First-principles data

[PBEsol, at 300 K with vibrations] CaBeF4 (I41/a): finite-temperature volume V at 300 K (DFT-PBEsol, vibrations included) = 11.01 Å³ per atom
[PBEsol, at 300 K with vibrations] Co2Nb4O13 (C2/m): finite-temperature volume V at 300 K (DFT-PBEsol, vibrations included) = 12.50 Å³ per atom